Calculated properties

Within PBEsol, ZrMoC2 [P4/mmm] (uniaxial [001] strain of +2.25%) is found to have a mean lateral strain ε_lat of -0.360 %.
Sn5Ge7Si4 [P3m1] was studied in PET-OMAD-S (machine-learned potential) (remark: without LO-TO splitting), where its maximum zone-center phonon frequency (no LO-TO splitting) equals 409 1/cm.